compound & space group & method & volume [Å^3/atom] \\
\hline
sulvanite Cu3NbSe4 & P-43m & LDA & 20.9 \\